Simulation summary

thermally activated ALD of NiSi on nickel/silicon-terminated NiSi(111) from the diazadiene complex [Ni(iPr-dad)2], followed by SiCl4 and finally H2, doses: 10 Pa for 2 s then 100 Pa for 10 s then 100 Pa for 10 s, with 5 s purges, iPr-dad: 1,4-diisopropyl-1,4-diazabutadiene / a mean-field microkinetic model on rev-vdW-DF2 (worse than guessing on published processes) (remark: this model missed its lab check; growth from the precursor alone may be false; the model has no sink for the precursor's carbon, so any that stays limits growth; no growth of NiSi, with solid Si3N4 favoured; that may be false, as this functional puts deposition too far uphill) / net number of Ni atoms deposited per unit area per cycle at 100 °C: 0.00 atoms/nm² / net number of Si atoms deposited per unit area per cycle at 100 °C: 0.00 atoms/nm²